Computed values

Within Boltzmann equation in the hybrid HSE06, CrMgO₄ [Cmcm] (temperature: 300) is found to have a mean phonon thermal conductivity at 300 K from Boltzmann transport with the HSE06 hybrid functional of 7.69 W/mK, a lattice thermal conductivity along the least conductive direction at 300 K (BTE, HSE06) of 5.57 W/mK, a κph anisotropy ratio (max/min, 300 K, HSE06-BTE) of 1.95, a mean frequency-normalised phonon linewidth at 300 K from HSE06 Boltzmann transport of 1.86 % and a HSE06 BTE fraction of phonon thermal conductivity arising from intermode tunneling at 300 K of 4.32 %.

Within strained cells' levels (r2SCAN, without spin-orbit coupling), CeBa₃Se₇ [Imm2] is found to have a deformation potential Ξ of the conduction band of 0.7 eV.

Bi₈Te₃ [R3̄m] was studied in r2SCAN+rVV10, where its cutoff MFP giving half of the total lattice thermal conductivity at 300 K by the BTE with the r2SCAN meta-GGA equals 16.6 nm and its fractional four-phonon contribution to the inverse lifetime of heat-carrying phonons at 300 K from Boltzmann transport theory at the r2SCAN level equals 22.5 %.

Within r2SCAN, MoHf₃N₆ [Cmc2₁] is found to have a net magnetic moment μ of 0.00 μ_B/atom.

Pt₆ZrTb [Fm3̄m] was studied in r2SCAN, where its mean atomic volume equals 16.7 Å^3/atom.

Within r2SCAN+rVV10, the (112̄) surface of MgCu₂SiTe₃S [Cm] is found to have a surface energy per unit area of 0.54 J m-2.

Within r2SCAN+rVV10, LiK₃P₂O₇ [C222₁] is found to have a ΔEf of -2.53 eV/atom.

Within r2SCAN+U, Cr₂AgYO₈ [I4̄] is found to have a net magnetic moment μ of 0.00 μ_B/atom.

The (211) surface of aluminate sodalite Al₆Cd₄O₁₂Te was studied in r2SCAN (remark: may be polar), where its surface energy per unit area equals 1.56 J m-2.

The (100) surface of Na₅AsSe₄Br₂ [Amm2] was studied in r2SCAN+rVV10, where its surface energy per unit area equals 0.33 J m-2.

The (110) surface of MgHgCd2Se4 [I-42m] was studied in r2SCAN, where its surface energy per unit area equals 0.36 J m-2.

Within perturbation theory (r2SCAN), PdLa₂Se₃ [Pnma] is found to have an electronic dielectric constant supplied to AMSET of 11.1.

Hg₃Pd₂Ba₃ [Cmcm] was studied in r2SCAN, where its mean atomic volume equals 30.1 Å^3/atom.

YNiGeSi [Cmcm] was studied in r2SCAN, where its net magnetic moment μ equals 0.00 μ_B/atom.

GeSe₂ [Fdd2] was studied in HSE06+D3, where its computed bandgap equals 2.49 eV. In the lab, GeSe2 (amorphous) shows an optical gap of 2.2 eV (optical absorption).

Within r2SCAN, Al₂Ni [Fm3̄m] is found to have a mean atomic volume of 14.9 Å^3/atom.

NaLi3Sr2Cd12 [P-6m2] was studied in Meep, on r2SCAN, where its extinction ratio of the wire-grid polariser at a wavelength of 248 nm equals 10.5 dB and its WGP transmission T (λ = 248 nm) equals 39 %.

SnMgNa₂S₄ [P2/m] was studied in HSE06, where its computed bandgap equals 1.63 eV.

Within r2SCAN, Bi₃Zr₂Hf [Cmcm] is found to have a shear modulus G of 54 GPa and a Young's modulus of elasticity of 135 GPa.

Within the bands' velocities (r2SCAN, with PBEsol's spin-orbit correction), Pb₂Pd₃P [Cmc2₁] is found to have an unscreened plasma frequency (r2SCAN, spin-orbit corrected where applicable) of 3.28 eV.

Y₃Se₂S₂ [C2/m] was studied in phonons alone in PBEsol, at 300 K, where its electronic mean free path ℓ at T = 300 K equals 7.3 nm.

SrPd2Bi2 [P21/m] was studied in r2SCAN+rVV10, where its shear modulus G equals 17 GPa and its Young's modulus of elasticity equals 47 GPa.

Within r2SCAN, SrFeSbO5 [Pbam] is found to have a D_calc of 5.43 g/cm^3, an energy above the convex hull of competing phases of 77 meV atom⁻¹ and a cohesive energy Ec of 4.96 eV/atom.

Within r2SCAN+rVV10, PdGe2 [Pnnm] is found to have a bulk elastic modulus of 118 GPa.